Calculated properties

| Formula | Case | Method | Remark | Result |
|---|---|---|---|---|
| S-decorated O vacancy near the interface of amorphous Al2O3 on amorphous InGa3Zn2O8 | 0.7 Å into the amorphous Al2O3 from interface 1 | hybrid DFT (HSE06) | one site in one model; not checked against measurements | energy released on binding a free S atom, with the defect in charge state 0 both before and after 5.26 eV |
| S-decorated O vacancy near the interface of amorphous Al2O3 on amorphous InGaZnO4 | 5.1 Å into the amorphous Al2O3 from interface 1 | DFT (r2SCAN) | one site in one model; not checked against measurements | energy released on binding a free S atom, with the defect in charge state +1 both before and after 3.26 eV; energy released on binding a free S atom, with the defect in charge state 0 both before and after 5.27 eV |
| oxygen-vacancy–sulfur complex near the amorphous SiO2/amorphous InGaZnO4 interface (model no. 2) | 2.3 Å into the amorphous InGaZnO4 from interface 1 | DFT (r2SCAN) | one site in one model; the defect moves or rebonds away from this site; an unsure charge correction; a lower structure may be missing; not checked against measurements | energy gain on capture of a free S atom (positive if bound), Fermi level at the centre of the a-InGaZnO4 gap 1.67 eV; binding energy Eb referenced to an isolated S atom, positive for a bound state, for the Fermi level at the conduction band minimum of amorphous InGaZnO4 3.18 eV |
| S-decorated O vacancy near the interface of amorphous Al2O3 on amorphous InGaZn4O7 | 0.2 Å into the amorphous Al2O3 from interface 1 | hybrid DFT (HSE06) | one site in one model; a nearby site is lower; a lower state of another sort isn't counted; a lower structure may be missing; not checked against measurements | energy released on binding a free S atom, with the defect in charge state +2 both before and after 2.29 eV; energy gain on capture of a free S atom (positive if bound), Fermi level at the centre of the a-InGaZn4O7 gap 2.29 eV; binding energy Eb referenced to an isolated S atom, positive for a bound state, for the Fermi level at the conduction band minimum of amorphous InGaZn4O7 4.40 eV |
| S-decorated O vacancy near the interface of amorphous HfO2 on amorphous In2O3 | 0.6 Å into the amorphous In2O3 from interface 1 | HISS | one site in one model; a lower structure may be missing; the passivant doesn't stay bonded at the defect; not checked against measurements | S binding energy with EF at the valence band edge of a-In2O3 (free-atom reference, positive = bound) 6.87 eV; energy gain on capture of a free S atom (positive if bound), Fermi level at the centre of the a-In2O3 gap 3.91 eV |